crystal	symmetry	case	theory	remark	result	experiment
PdGe3P4	I-42m, No. 121	at the lattice parameters of PdSi3P4	DFT (r2SCAN)	-	mean nearest-neighbour (NN) spacing 2.263 Å; avg. NN distance at the Ge site (4 neighbors) 2.289 Å	-
VPd2	Immm	-	DFT (r2SCAN)	-	maximum distance from Pd to its first-shell neighbors 2.788 Å	-
Fe2Mn	Cmcm	-	DFT (r2SCAN)	-	formation energy per atom 0.65 eV/atom	-
Bi3GaS3Te3	Pm	+2.4% biaxial strain in the (001) plane	MGGAC	-	median optical transition energy E_med 3.583 eV	-
TiAuNiGa	F-43m	-	vdW-DF3-opt1	doubtful: the cell is unstable against strain in DFT	elastic constant C11 153.7 GPa; elastic constant C12 169.6 GPa; elastic constant C44 48.62 GPa	-
RbAgPtF6	P312	-	TASK	doubtful	conduction-band effective mass 6.94 m0	-
V5Pd intermetallic	P4/mmm, No. 123	+0.8% equibiaxial strain in (001)	optB88-vdW	-	DOS within ~0.2 eV of EF 1.164 states/eV per atom	-
CuInTe2	Pmn21	-	MS1	doubtful: it includes the strain energy of another functional's geometry	formation energy per atom -0.23 eV/atom	CuInTe2 (I-42d): formation enthalpy = -107.1 kJ/mol
Mo4Cu3 intermetallic	Fmmm, No. 69	at the lattice parameters of Mo4Ag3	r2SCAN+SOC	-	DOS within ~0.2 eV of EF 0.785 states/eV per atom	-
CaAgF4 (calcium silver fluoride)	I4/mcm, No. 140	-	SevenNet-l3i5 (machine-learned potential)	without LO-TO splitting	maximum zone-center phonon frequency (no LO-TO splitting) 389 1/cm	-
Pd3GeSe5	R3, No. 146	-	DFT (LDA)	doubtful: it includes the strain energy of another functional's geometry	formation energy per atom -0.28 eV/atom	-
Ti3Ni3PtSb4	Cm	on the lattice of Ti3Ni3PtBi4	DFT (r2SCAN)	-	calculated energy gap 0.57 eV	-